First-principles data

cubic PdIn (#221), +3.6% (110) biaxial strain
functional: optB86b-vdW
volume: 18.1 Å³/atom

hexagonal GaSeF (#186)
functional: PBEsol
volume: 15.8 Å³/atom